Simulation summary

[DFT (r2SCAN)] Al₃PdIr₂Zr₃ (space group P6̄2m): free-carrier plasma energy without interband screening = 3.68 eV, minimum unscreened ħω_p over polarizations = 1.80 eV, energy of the lowest plasmon mode = 16.89 eV, fraction of incident sunlight absorbed by an opaque specimen = 43 %, visible light transmittance of a 10 nm film = 17 %, width of the hyperbolic region = 0.00 eV
[DFT (r2SCAN)] PtPd₃Mn₂ (space group Cmmm): free-carrier plasma energy without interband screening = 4.61 eV, minimum unscreened ħω_p over polarizations = 3.87 eV, fraction of incident sunlight absorbed by an opaque specimen = 38 %, visible light transmittance of a 10 nm film = 16 %, width of the hyperbolic region = 0.00 eV, ⟨ε2^inter⟩ (800–2500 nm) = 35
[DFT (r2SCAN)] Ag3S2 (space group Fdd2): free-carrier plasma energy without interband screening = 2.85 eV, minimum unscreened ħω_p over polarizations = 1.08 eV, energy of the lowest plasmon mode = 12.17 eV, fraction of incident sunlight absorbed by an opaque specimen = 66 %, visible light transmittance of a 10 nm film = 70 %, width of the hyperbolic region = 0.11 eV
[DFT (r2SCAN)] GaZrSb (space group Fdd2): free-carrier plasma energy without interband screening = 4.47 eV, minimum unscreened ħω_p over polarizations = 4.36 eV, energy of the lowest plasmon mode = 16.42 eV, fraction of incident sunlight absorbed by an opaque specimen = 44 %, visible light transmittance of a 10 nm film = 21 %, width of the hyperbolic region = 0.00 eV
[r²SCAN+rVV10] La₆SeS₅ (space group C2/m): free-carrier plasma energy without interband screening = 4.75 eV, minimum unscreened ħω_p over polarizations = 4.43 eV, energy of the lowest plasmon mode = 11.77 eV, −Re(ε)/Im(ε) at a wavelength of 633 nm = 1.6, fraction of incident sunlight absorbed by an opaque specimen = 37 %, visible light transmittance of a 10 nm film = 78 %
[DFT (r2SCAN)] ScHfRuGa (space group P4mm): free-carrier plasma energy without interband screening = 3.10 eV, minimum unscreened ħω_p over polarizations = 2.41 eV, energy of the lowest plasmon mode = 14.38 eV, fraction of incident sunlight absorbed by an opaque specimen = 45 %, visible light transmittance of a 10 nm film = 18 %, width of the hyperbolic region = 0.00 eV
[DFT (r2SCAN)] Sc₆As₃TeS₂ (space group C2/m): free-carrier plasma energy without interband screening = 3.79 eV, minimum unscreened ħω_p over polarizations = 3.16 eV, energy of the lowest plasmon mode = 17.92 eV, fraction of incident sunlight absorbed by an opaque specimen = 58 %, visible light transmittance of a 10 nm film = 51 %, width of the hyperbolic region = 0.00 eV
[DFT (r2SCAN)] Ru₄ZrHf₅ (space group P4/mmm): free-carrier plasma energy without interband screening = 3.49 eV, minimum unscreened ħω_p over polarizations = 2.34 eV, energy of the lowest plasmon mode = 13.16 eV, fraction of incident sunlight absorbed by an opaque specimen = 44 %, visible light transmittance of a 10 nm film = 21 %, width of the hyperbolic region = 0.00 eV
[DFT (r2SCAN)] Zn₂Rh₂La (space group I4/mmm): free-carrier plasma energy without interband screening = 4.14 eV, minimum unscreened ħω_p over polarizations = 3.66 eV, energy of the lowest plasmon mode = 10.92 eV, −Re(ε)/Im(ε) at a wavelength of 633 nm = 0.06, fraction of incident sunlight absorbed by an opaque specimen = 43 %, visible light transmittance of a 10 nm film = 23 %
[DFT (r2SCAN)] NaCl-type ThN: free-carrier plasma energy without interband screening = 6.67 eV, energy of the lowest plasmon mode = 2.72 eV, interband absorption onset energy = 1.28 eV, transparency bandwidth above the plasmon resonance = 0.00 eV, −Re(ε)/Im(ε) at a wavelength of 633 nm = 1.3, fraction of incident sunlight absorbed by an opaque specimen = 35 %
[DFT (r2SCAN)] Zr5Cu4Al (space group P4/mmm): free-carrier plasma energy without interband screening = 3.19 eV, minimum unscreened ħω_p over polarizations = 3.05 eV, energy of the lowest plasmon mode = 14.37 eV, −Re(ε)/Im(ε) at a wavelength of 633 nm = 0.12, fraction of incident sunlight absorbed by an opaque specimen = 42 %, visible light transmittance of a 10 nm film = 27 %
[DFT (r2SCAN)] Ga₂MnTa₃C₂ (space group P3m1): free-carrier plasma energy without interband screening = 3.79 eV, minimum unscreened ħω_p over polarizations = 2.39 eV, energy of the lowest plasmon mode = 21.06 eV, fraction of incident sunlight absorbed by an opaque specimen = 46 %, visible light transmittance of a 10 nm film = 25 %, width of the hyperbolic region = 0.00 eV